DFT results

O vacancy in an W(110)/monoclinic HfO2(010)/W(110) stack, 1.3 Å from the electrode's outer plane at interface 2, at a site bonded to 1 Hf + 3 W, 9.4×10¹³ per cm² by r²SCAN (remark: one site in one model; includes a wider rearrangement of the stack; not checked against measurements) => formation energy at the electrode's Fermi level (against O2 molecules) 4.60 eV, scavenging energy to move this site's O into the electrode (negative if favourable) (between the electrode's inner atoms) 4.89 eV, energy to move this site's O to the nearer interface (negative if favourable) 0.18 eV
interstitial O in a stack of monoclinic HfO2(010) between Mo(110) electrodes with 5.6 more O per nm², 1.5 Å from the electrode's outer plane at interface 2, 9.4×10¹³ per cm² by HSE06 (remark: one site in one model; not checked against measurements) => formation energy at the electrode's Fermi level (against O2 molecules) -3.76 eV
interstitial H in a W(001)/orthorhombic Hf0.5Zr0.5O2/W(001) stack, 1.4 Å from the electrode's outer plane at interface 1, 7.5×10¹³ per cm² by LAK (remark: one site in one model; not checked against measurements) => formation energy at the electrode's Fermi level (against H2 molecules) -0.68 eV
La on Al's site in a stack of amorphous Al2O3 between TaN(001) electrodes with 4.8 more O per nm², 2.6 Å from the electrode's outer plane at interface 1, at a site bonded to 4 O, 8.0×10¹³ per cm² by LAK (remark: one site in one model; includes a wider rearrangement of the stack; not checked against measurements) => formation energy at the electrode's Fermi level (against double hcp La and fcc Al) -0.84 eV
O vacancy in Ti3AlC(001)/a-HfO2/Ti3AlC(001), 9.2 Å from the electrode's outer plane at interface 1, in the amorphous HfO2, at a site bonded to 4 Hf, 7.2×10¹³ per cm² by HSE06 (remark: one site in one model; includes a false magnetism of the electrode; not checked against measurements) => formation energy at the electrode's Fermi level (against O2 molecules) 6.30 eV, scavenging energy to move this site's O into the electrode (negative if favourable) (between the electrode's inner atoms) 2.08 eV, scavenging energy to move this site's O into the electrode (negative if favourable) (in a vacancy of C that the electrode already has) 0.72 eV, energy to move this site's O to the nearer interface (negative if favourable) 1.58 eV
N-substituted O site in an a-Al2O3 stack with TiN(001) electrodes on both sides and 5.2 more O per square nanometre, 1.9 Å from the electrode's outer plane at interface 1, at a site bonded to 2 Al + 1 Ti, 8.6×10¹³ per cm² by r²SCAN (remark: one site in one model; not checked against measurements) => formation energy at the electrode's Fermi level (against N2 molecules and O2 molecules) 3.76 eV
an N vacancy in a stack of monoclinic HfO2(001) between TiN(111) electrodes, 1.1 Å inside the electrode from interface 1, at a site bonded to 6 Ti, 6.3×10¹³ per cm² by PBEsol (remark: one site in one model; not checked against measurements) => formation energy at the electrode's Fermi level (against N2 molecules) 3.58 eV
O vacancy in a stack of amorphous Al2O3 sandwiched between Mo(110) electrodes, with an excess of 6.2 O per nm², 9.6 Å from the electrode's outer plane at interface 2, in the amorphous Al2O3, at a site bonded to 3 Al, 8.9×10¹³ per cm² by LAK (remark: one site in one model; includes a wider rearrangement of the stack; not checked against measurements) => formation energy at the electrode's Fermi level (against O2 molecules) 6.43 eV, scavenging energy to move this site's O into the electrode (negative if favourable) (between the electrode's inner atoms) 5.41 eV, energy to move this site's O to the nearer interface (negative if favourable) 2.37 eV
Si_Al in the Ru(0001)/a-Al2O3/Ru(0001) stack, 2.4 Å from the electrode's outer plane at interface 1, at a site bonded to 3 O + 2 Ru, 10.5×10¹³ per cm² by LAK (remark: one site in one model; not checked against measurements) => formation energy at the electrode's Fermi level (against Si and fcc Al) 1.25 eV
an O vacancy in a stack of amorphous SiO2 between Mo(110) electrodes with 1.8 more O per nm², 3.6 Å from the electrode's outer plane at interface 1, in the amorphous SiO2, at a site bonded to 2 Si, 8.9×10¹³ per cm² by r²SCAN (remark: one site in one model; includes a wider rearrangement of the stack; not checked against measurements) => formation energy at the electrode's Fermi level (against O2 molecules) 5.95 eV, scavenging energy to move this site's O into the electrode (negative if favourable) (between the electrode's inner atoms) 4.99 eV, energy to move this site's O to the nearer interface (negative if favourable) 1.82 eV
N substituting for O in an orthorhombic Hf0.5Zr0.5O2 stack between TiN(111) electrodes with 5.6 nm⁻² excess O, 1.3 Å from the electrode's outer plane at interface 2, at a site bonded to 3 Ti + 1 Zr, 6.3×10¹³ per cm² by PBEsol (remark: one site in one model; not checked against measurements) => formation energy at the electrode's Fermi level (against N2 molecules and O2 molecules) 2.21 eV
O vacancy in a stack of amorphous SiO2 sandwiched between Ru(0001) electrodes, with an excess of 1.1 O per nm², 3.8 Å from the electrode's outer plane at interface 1, in the amorphous SiO2, at a site bonded to 2 Si, 10.5×10¹³ per cm² by LAK (remark: one site in one model; not checked against measurements) => formation energy at the electrode's Fermi level (against O2 molecules) 5.36 eV, scavenging energy to move this site's O into the electrode (negative if favourable) (between the electrode's inner atoms) 6.23 eV, energy to move this site's O to the nearer interface (negative if favourable) 2.29 eV
Ru vacancy in a stack of amorphous HfO2 between Ru(0001) electrodes, 4.2 Å inside the electrode from interface 1, at a site bonded to 12 Ru, 10.5×10¹³ per cm² by PBEsol (remark: one site in one model; not checked against measurements) => formation energy at the electrode's Fermi level (against hcp Ru) 3.03 eV
interstitial F in a heterostructure of monoclinic ZrO2(010) between TiN(001) electrodes carrying 5.5 extra O per square nanometre, 2.1 Å from the electrode's outer plane at interface 1, 9.2×10¹³ per cm² by PBEsol (remark: one site in one model; includes a wider rearrangement of the stack; not checked against measurements) => formation energy at the electrode's Fermi level (against F2 molecules) -2.78 eV
an O vacancy in a stack of monoclinic HfO2(010) between Pt(111) electrodes, 6.3 Å from the electrode's outer plane at interface 2, in the monoclinic HfO2, at a site bonded to 3 Hf, 9.4×10¹³ per cm² by r²SCAN (remark: one site in one model; includes a wider rearrangement of the stack; a lone defect's would differ; not checked against measurements) => formation energy at the electrode's Fermi level (against O2 molecules) 5.03 eV, scavenging energy to move this site's O into the electrode (negative if favourable) (between the electrode's inner atoms) 6.12 eV, energy to move this site's O to the nearer interface (negative if favourable) 2.30 eV
interstitial O atom in a TaN(001)/amorphous SiO2/TaN(001) structure with 4.0 O/nm² added, 2.1 Å from the electrode's outer plane at interface 2, 8.0×10¹³ per cm² by HSE06 (remark: one site in one model; not checked against measurements) => formation energy at the electrode's Fermi level (against O2 molecules) -3.31 eV
Al at Ta's lattice site in an m-HfO2(001) stack between TaC(001) electrodes, in the electrode's outer plane at interface 1, at a site bonded to 5 C + 1 O, 7.5×10¹³ per cm² by PBEsol (remark: one site in one model; includes another atom's leaving its site; not checked against measurements) => formation energy at the electrode's Fermi level (against fcc Al and bcc Ta) 1.90 eV